Simulation summary

Task: estimate the r²SCAN+rVV10 result for AgBa2 (#139).
Answer: ΔH_f -0.16 eV atom⁻¹

Q: What does r²SCAN+rVV10 give for Cu2AgSe2 (#164)?
A: The ΔH_f is -0.06 eV atom⁻¹.

Task: estimate the r²SCAN+U result for a random substitutional alloy of TiAlO3 (#2).
Answer: ΔH_f -3.21 eV atom⁻¹

Q: What does DFT (r2SCAN) give for a random alloy of Hf0.75Zr0.25SiO4 (I41/amd)?
A: The ΔH_f is -3.44 eV atom⁻¹.

Q: What does r²SCAN+rVV10 give for Nb2PbTl2O7 (#12)?
A: The ΔH_f is -2.18 eV atom⁻¹.

Q: What does DFT (r2SCAN) give for a random substitutional alloy of Y0.25Gd1.75O3 (#206)?
A: The ΔH_f is -3.74 eV atom⁻¹.

Task: estimate the DFT (r2SCAN) result for ferroelectric NbLiO3 (#161).
Answer: ΔH_f -2.80 eV atom⁻¹
In experiments on it, the formation enthalpy is -1338 kJ/mol, or -2.774 eV/atom.

Q: What does DFT (r2SCAN) give for a random substitutional alloy of Y2.167In3.833WO12 (#148)?
A: The ΔH_f is -2.54 eV atom⁻¹.

Task: estimate the r²SCAN+rVV10 result for SbSe2O6 (#146).
Answer: ΔH_f -0.90 eV atom⁻¹

Task: estimate the DFT (r2SCAN) result for a random substitutional alloy of YNb0.9Ta0.1O4 (#15).
Answer: ΔH_f -3.47 eV atom⁻¹

Task: estimate the r²SCAN+rVV10 result for a random substitutional alloy of Cd0.486Zn0.514Se (#216).
Answer: ΔH_f -0.77 eV atom⁻¹

Task: estimate the DFT (r2SCAN) result for Ru2CuBa3O9 (#11).
Answer: ΔH_f -2.00 eV atom⁻¹